Task: estimate the HSE06@PBE result for Sr₂Bi₂O₅ [P2₁/c].
Answer: theoretical energy gap 3.2 eV

Task: estimate the GFN1-xTB (tight binding) result for HfZr₃Se₈ [P3̄m1] (remark: doubtful: it relaxed to a cell whose proportions differ from the given one's by over 8%; without LO-TO splitting).
Answer: maximum zone-center phonon frequency (no LO-TO splitting) 218 cm^-1

Task: estimate the DFT (r2SCAN) result for L12 Ni₃Fe [Pm3̄m].
Answer: electronic density of states near the Fermi level (within about 0.2 eV) 0.589 states/eV per atom, Fermi velocity averaged over the Fermi surface 3.838 10⁵ m/s, degree of spin polarisation around EF -57.29 % and highest spin moment of any atom 3.142 Bohr magnetons
In the lab, it shows an ordered moment of 2.97 μB (Cu3Au type (L1_2), for Fe, 298 K, neutron diffraction and magnetization).

Q: What does Stillinger-Weber (force field) give for CdZnTe₂ [P3m1]?
A: The c44 is 16.62 GPa.